Simulation summary

- Mg2RuAg (Fm-3m): r2SCAN volume 15.9 Å³/atom
- Na3GdBr6 (P2_1/c, monoclinic): r²SCAN+rVV10 volume 28.9 Å³/atom
- CaMgSiH (Pnma): r2SCAN volume 17.1 Å³/atom
- LaLuS3 (Pnma, orthorhombic): r2SCAN volume 24.4 Å³/atom